Simulation summary

r2SCAN predicts that half-Heusler ZrNiSn has a static dielectric constant of 25.
r2SCAN and r2SCAN+rVV10 gives As2P (C2/m) a static dielectric constant of 10.
r2SCAN+U and HSE06 gives MnGa2MoO6 (C2/c) a static dielectric constant of 12.
r2SCAN and r2SCAN+rVV10 gives Ca4BiNTe (Cmcm) a static dielectric constant of 17.
r2SCAN gives BiPdSbO6 (P312) a static dielectric constant of 23.
r2SCAN and r2SCAN+rVV10 gives Te4O9 (R-3) a static dielectric constant of 17.
r2SCAN predicts that Mg3HgO4 (Cmmm) has a static dielectric constant of 20.
r2SCAN+U and HSE06 predicts that Sr2MoO4 (Pbca) (remark: has imaginary modes) has a static dielectric constant of 20.
r2SCAN gives InAl2N3 (Cc) a static dielectric constant of 9.
r2SCAN and r2SCAN+rVV10 gives CsNdHgSe3 (Cmcm) a static dielectric constant of 13.
r2SCAN predicts that ZrSn2O6 (P-31m) has a static dielectric constant of 18.
r2SCAN+U and HSE06 predicts that MnInCr2O6 (P1) has a static dielectric constant of 12.
r2SCAN+U and HSE06 gives NiP4O11 (P2_1/c) a static dielectric constant of 5.
r2SCAN+U and HSE06 gives LaMoO4 (Cmcm) a static dielectric constant of 17.
r2SCAN and r2SCAN+rVV10 predicts that SrCaS2 (P4/nmm) has a static dielectric constant of 11.
r2SCAN gives AgBO2 (Cc) a static dielectric constant of 6.